{"formula": "La16CuNi7O32", "sg": "P-1", "case": "element: O", "xc": "r2SCAN+U", "O vacancy formation energy E_vac at the surface [eV]": 3.38}
{"formula": "La4AgCu3O4Se4", "sg": "P-42m", "xc": "DFT-r2SCAN", "cell volume per atom [A^3/atom]": 18.6}